removal of one neutral hydrogen atom from a free, rearranged MoH2F3⁺ ion to leave MoHF3⁺ / ωB97M-V//ωB97X-D3(BJ) (remark: not checked against measurements) / ΔE of dissociation at 0 K 2.51 eV
polar o-HfO2 with 6.25% of the cations replaced by Mn and 3.12% of the O sites left vacant as compensation, zero stress, one Hf30Mn2O62 SQS supercell, coherent switching, oxygen moving across the cation planes, Pbcm pathway / DFT (LDA) (remark: not checked against measurements) / ferroelectric switching barrier 147.5 meV per formula unit / energy difference between the reversed and initial states at fixed dopant positions 0.1 meV per formula unit / spontaneous polarisation along c, taken as half the switched charge 64.9 μC/cm2
gas-phase reaction e + GeF2I2 → GeF2I + I⁺ + 2e / CCSD(T)//ωB97X-D3(BJ) (remark: not checked against measurements) / thermochemical threshold at 0 K 12.80 eV
the gas-phase dissociation SiH(NH2)2⁺ → SiH(NH2) + NH2⁺ / ωB97M-V//ωB97X-D3(BJ) (remark: not checked against measurements) / ΔE of dissociation at 0 K 8.04 eV
4H-SiC (P63mc), Ti on Si's site next to a vacancy of C, 4H polytype, charge +1, spin 1/2, on the hexagonal site of C and the quasi-cubic site of Si, about Cs symmetry, nucleus: Si with 3 C at 1.86 to 1.87 Å, 2.82 Å from the atom with the most spin / PBEsol on HSE06 geometries (remark: the isotropic part lacks core polarization) / isotropic HFCC of ²⁹Si -82.8 MHz / axial spin-dipolar term b of the ²⁹Si A-tensor (A∥ = a_iso + 2b) -20.3 MHz
alpha-Al2O3 (R-3c), interstitial Cl, with the pure elements as reservoirs / r2SCAN with HSE06 band edges (remark: a lower state may be missing; the guest may have taken a host atom's site; not checked against measurements) / formation energy with the Fermi level at midgap 9.70 eV / lowest-formation-energy charge state at midgap -1 e
single gas-phase pair of neutral Se and Os atoms, CM-frame energies, classical scattering off the repulsive wall of the lowest electronic state found / scalar-relativistic CCSD(T) (remark: not checked against measurements) / elastic momentum-transfer cross section Qm at 100 eV 4.74 Å² / elastic momentum-transfer cross section Qm at 300 eV 3.12 Å² / elastic momentum-transfer cross section Qm at 1000 eV 1.76 Å² / elastic momentum-transfer cross section Qm at 3000 eV 0.982 Å²
GaN (P63mc), inversion domain boundary of the type IDB* on (10-10), under 2% compressive biaxial strain in the plane / DFT (r2SCAN) (remark: not checked against measurements) / fault energy per unit area 402 mJ/m²
SiO2(101) (α-cristobalite, 4.9 Si–CH3 nm⁻²), surface C atom (bonded to 3 H, and to C of the adsorbate; 1.8 Å above the adsorbate-free surface's top heavy atom) beside reacted acetylacetone (enol) (turned into C6H11O2 (with CH3 from the slab, on Si)), coverage = 0.61/nm2 / r2SCAN+rVV10 (remark: other products may be lower) / d_C-H 1.09 angstrom / carbon–carbon bond length to the adsorbed species 1.53 angstrom
single Rh adatom at an Mg-substituted A-type step of Rh(111), with every second edge atom replaced by Mg / DFT (PBEsol) (remark: the adatom is metastable, as it's lower once it enters or rearranges the surface; the added element's arrangement is assumed) / distance to the closest Rh atom at the foot of the step 2.49 angstrom / Bader charge at the step's foot -0.29 e / magnitude of the Hirshfeld spin moment at the step's foot 0.00 Bohr magnetons
Al3Sc (Pm-3m), Rh migration by the vacancy mechanism, on Al's site, paired with a vacancy of Al / PBEsol on r2SCAN geometries (remark: not checked against measurements; activation energies built on it missed their lab check) / migration energy for three-dimensional diffusion 1.66 eV / highest saddle-point energy for solute jumps, relative to the most stable solute–vacancy pair 1.66 eV
Si(100)-(2×1), with one Cl on each dimer atom, etch step (*Si)2SiCl2 + Cl2(g) → (*Si)SiCl3 + *SiCl (Cl2 breaking the Si-Si back bond; once the site has reacted with 1 Cl2), 1.18 nm² cell / rev-vdW-DF2//r2SCAN+rVV10 (remark: not checked against measurements; includes the strain of a crowded layer) / E_ads before reaction (negative = bound) -0.20 eV / reaction energy ΔEr from the isolated reactants to the product -2.48 eV
PtCl2(CO)2_ads + SiI3_ads → PtCl(CO)2_ads + SiClI3_ads over PtSi(011) with Si termination (cell axes b < a < c) / harmonic transition-state theory on RPBE//rev-vdW-DF2 (remark: a pose with a barely broken bond is lower; the path may rise further; only an estimate, as no saddle converged) / log10 k_fwd (s⁻¹ per site, unit coverages) at 200 °C 13.0 / log10 k_fwd (s⁻¹ per site, unit coverages) at 300 °C 13.1 / log10 k_fwd (s⁻¹ per site, unit coverages) at 400 °C 13.1
gas-phase reaction Cu(acac)2 + H2 → CuH(acac) + Hacac, acac: acetylacetonato / PBE0-D3(BJ) (remark: not checked against measurements) / reaction enthalpy ΔHr at T = 298 K 129.8 kJ mol⁻¹ / reaction entropy at 298 K and 1 bar 85 J/(mol K)
β-gallium sesquioxide (#12), Hg_Ga center, lowest-energy configuration for each charge state / DFT (r2SCAN) (remark: the supercell may bias an open shell's anisotropy; not checked against measurements) / P_min (q = +1, EF at VBM), lowest principal value of the elastic dipole tensor Pij (P > 0 for expansion) 8.6 eV / median eigenvalue of Pij for q = +1 and EF = Ev (positive = lattice expansion) 11.6 eV / maximum eigenvalue of the elastic dipole tensor Pij for q = +1 and EF = E_VBM (positive = expansive) 13.3 eV
3C-SiC:B (F-43m, 1.56% of C sites, [B] = 7.6×10²⁰ cm⁻³), neutral dopants in a periodic supercell, undoped r2SCAN lattice parameters, without SOC / DFT (r2SCAN) (remark: not checked against measurements; its carriers are neither clearly free nor bound) / M_tot per dopant 0.85 Bohr magnetons / local magnetic moment of B 0.12 Bohr magnetons / spin moment on the atoms adjacent to B 0.08 Bohr magnetons